DFT results

r2SCAN meta-GGA run on orthorhombic Ba3Pd9Sn2 in Immm finished: absorption of a small sphere in water (400 to 700 nm) = 20 μm²/μm³, absorption of a small sphere in water (700 to 1350 nm) = 5.6 μm²/μm³
r2SCAN meta-GGA run on orthorhombic YAu5Al2 in Immm finished: absorption of a small sphere in water (400 to 700 nm) = 23 μm²/μm³, absorption of a small sphere in water (700 to 1350 nm) = 3.5 μm²/μm³
r2SCAN meta-GGA run on tetragonal Sr2Cu4Zn3Ga in P-4m2 finished: absorption of a small sphere in water (400 to 700 nm) = 25 μm²/μm³, absorption of a small sphere in water (700 to 1350 nm) = 3.3 μm²/μm³
r2SCAN meta-GGA run on tetragonal lanthanum aluminum germanide (LaAlGe) in I4_1md finished: absorption of a small sphere in water (400 to 700 nm) = 14 μm²/μm³, absorption of a small sphere in water (700 to 1350 nm) = 5.6 μm²/μm³
r2SCAN meta-GGA run on rhombohedral Y8SiSe3S3 in R-3m finished: absorption of a small sphere in water (400 to 700 nm) = 30 μm²/μm³, absorption of a small sphere in water (700 to 1350 nm) = 11 μm²/μm³
r2SCAN meta-GGA run on cubic Ti2Co6C in Fm-3m finished: absorption of a small sphere in water (400 to 700 nm) = 7.4 μm²/μm³, absorption of a small sphere in water (700 to 1350 nm) = 2.2 μm²/μm³
r2SCAN meta-GGA run on rhombohedral Pd3Au2Sn2 in R-3m finished: absorption of a small sphere in water (400 to 700 nm) = 23 μm²/μm³, absorption of a small sphere in water (700 to 1350 nm) = 5.7 μm²/μm³
r2SCAN meta-GGA run on rhombohedral SrRhZnIn in R3m finished: absorption of a small sphere in water (400 to 700 nm) = 23 μm²/μm³, absorption of a small sphere in water (700 to 1350 nm) = 4.8 μm²/μm³
r2SCAN meta-GGA run on rhombohedral LaNi3 in R-3m finished: absorption of a small sphere in water (400 to 700 nm) = 17 μm²/μm³, absorption of a small sphere in water (700 to 1350 nm) = 4.8 μm²/μm³
r2SCAN meta-GGA run on tetragonal RhPdAl2 in P4/mmm finished: absorption of a small sphere in water (400 to 700 nm) = 29 μm²/μm³, absorption of a small sphere in water (700 to 1350 nm) = 6.7 μm²/μm³
r2SCAN meta-GGA run on orthorhombic FrAuGa in Cmce finished: absorption of a small sphere in water (400 to 700 nm) = 26 μm²/μm³, absorption of a small sphere in water (700 to 1350 nm) = 8.2 μm²/μm³
r2SCAN meta-GGA run on monoclinic BaNi2Sb2 in P2_1/m finished: absorption of a small sphere in water (400 to 700 nm) = 19 μm²/μm³, absorption of a small sphere in water (700 to 1350 nm) = 10 μm²/μm³
r2SCAN meta-GGA run on orthorhombic BaPtAl in Pnma finished: absorption of a small sphere in water (400 to 700 nm) = 29 μm²/μm³, absorption of a small sphere in water (700 to 1350 nm) = 6.1 μm²/μm³
r2SCAN meta-GGA run on monoclinic RhPtGe2 in P2_1/m finished: absorption of a small sphere in water (400 to 700 nm) = 10 μm²/μm³, absorption of a small sphere in water (700 to 1350 nm) = 3.3 μm²/μm³
r2SCAN meta-GGA run on hexagonal V4AuInC2 in P-6m2 finished: absorption of a small sphere in water (400 to 700 nm) = 14 μm²/μm³, absorption of a small sphere in water (700 to 1350 nm) = 4.2 μm²/μm³
r2SCAN meta-GGA run on ScNbSnC in P63mc finished: absorption of a small sphere in water (400 to 700 nm) = 12 μm²/μm³, absorption of a small sphere in water (700 to 1350 nm) = 5.3 μm²/μm³
r2SCAN meta-GGA run on monoclinic La3Rh2Au4 in C2/m finished: absorption of a small sphere in water (400 to 700 nm) = 19 μm²/μm³, absorption of a small sphere in water (700 to 1350 nm) = 5.7 μm²/μm³
r2SCAN meta-GGA run on orthorhombic RhSbSe in Pmn2_1 finished: absorption of a small sphere in water (400 to 700 nm) = 7.7 μm²/μm³, absorption of a small sphere in water (700 to 1350 nm) = 1.1 μm²/μm³
r2SCAN meta-GGA run on Y4ZrN5 in I4/m finished: absorption of a small sphere in water (400 to 700 nm) = 4.8 μm²/μm³, absorption of a small sphere in water (700 to 1350 nm) = 28 μm²/μm³
r2SCAN meta-GGA run on tetragonal YCu4Al8 in I4/mmm finished: absorption of a small sphere in water (400 to 700 nm) = 8.8 μm²/μm³, absorption of a small sphere in water (700 to 1350 nm) = 3.4 μm²/μm³
r2SCAN meta-GGA run on tetragonal Fe4Pt5Cu in P4/mmm finished: absorption of a small sphere in water (400 to 700 nm) = 12 μm²/μm³, absorption of a small sphere in water (700 to 1350 nm) = 5.2 μm²/μm³
r2SCAN meta-GGA run on RhIr7 in Fm-3m finished: absorption of a small sphere in water (400 to 700 nm) = 6.8 μm²/μm³, absorption of a small sphere in water (700 to 1350 nm) = 1.8 μm²/μm³
r2SCAN meta-GGA run on tetragonal ordered TiNiCuIn0.5Al0.5 in P-4m2 finished: absorption of a small sphere in water (400 to 700 nm) = 12 μm²/μm³, absorption of a small sphere in water (700 to 1350 nm) = 6.2 μm²/μm³
r2SCAN meta-GGA run on tetragonal Sr2Pt4CuGe3 in P-4m2 finished: absorption of a small sphere in water (400 to 700 nm) = 25 μm²/μm³, absorption of a small sphere in water (700 to 1350 nm) = 6.7 μm²/μm³
r2SCAN meta-GGA run on Pu3GeC in P63/mmc finished: absorption of a small sphere in water (400 to 700 nm) = 13 μm²/μm³, absorption of a small sphere in water (700 to 1350 nm) = 4.0 μm²/μm³
r2SCAN meta-GGA run on tetragonal LaCuBN in P4/nmm finished: absorption of a small sphere in water (400 to 700 nm) = 31 μm²/μm³, absorption of a small sphere in water (700 to 1350 nm) = 8.1 μm²/μm³
r2SCAN meta-GGA run on monoclinic BaPt2AlSn in P2_1/m finished: absorption of a small sphere in water (400 to 700 nm) = 27 μm²/μm³, absorption of a small sphere in water (700 to 1350 nm) = 5.5 μm²/μm³
r²SCAN+rVV10 run on GaGeSb in P-3m1 finished: absorption of a small sphere in water (400 to 700 nm) = 6.9 μm²/μm³, absorption of a small sphere in water (700 to 1350 nm) = 2.1 μm²/μm³
r2SCAN meta-GGA run on trigonal HfTa3Cr8 in P3m1 finished: absorption of a small sphere in water (400 to 700 nm) = 7.8 μm²/μm³, absorption of a small sphere in water (700 to 1350 nm) = 2.9 μm²/μm³
r²SCAN+rVV10 run on monoclinic Sr2GaBiP in P2_1/m finished: absorption of a small sphere in water (400 to 700 nm) = 12 μm²/μm³, absorption of a small sphere in water (700 to 1350 nm) = 4.6 μm²/μm³
r2SCAN meta-GGA run on tetragonal Cu2RhSn in P4/mmm finished: absorption of a small sphere in water (400 to 700 nm) = 17 μm²/μm³, absorption of a small sphere in water (700 to 1350 nm) = 6.6 μm²/μm³
r2SCAN meta-GGA run on tetragonal ordered LaNi2Sn1.5Ge0.5 in P-4m2 finished: absorption of a small sphere in water (400 to 700 nm) = 20 μm²/μm³, absorption of a small sphere in water (700 to 1350 nm) = 8.1 μm²/μm³